DFT results

According to PET-OMat-S+D3(BJ) (machine-learned potential), MoSSe [P-6m2] has an atomic volume of 18.6 Å³ per atom.
According to PET-OMat-S (machine-learned potential), CuPt-type GaAs0.5Sb0.5 has an atomic volume of 26.9 Å³ per atom.
According to rev-vdW-DF2, monoclinic MoPtS4 [No. 10] has an atomic volume of 18.6 Å³ per atom.
According to GGA-PBEsol, tetragonal V2CN [No. 123] has an atomic volume of 8.6 Å³ per atom.